DFT results

crystal, symmetry, functional, result
hexagonal lithium zinc antimonide, -, r2SCAN with spin-orbit coupling, spin splitting at the valence edge in r2SCAN 39 meV; Rashba coefficient of the valence edge in r2SCAN 0.85 eV Å; share of the valence edge's spins on one axis in r2SCAN 50 %; overall share of the valence edge's spins on one axis in r2SCAN 50 %; spin splitting at the conduction edge in r2SCAN 3 meV
yttrium oxyiodide, No. 129, r2SCAN with spin-orbit coupling, spin splitting at the valence edge in r2SCAN 0.000 meV; Rashba coefficient of the valence edge in r2SCAN 0.00 eV Å; spin splitting at the conduction edge in r2SCAN 0.000 meV; Rashba coefficient of the conduction edge in r2SCAN 0.00 eV Å; valley splitting of the valence edge in r2SCAN 0.000 meV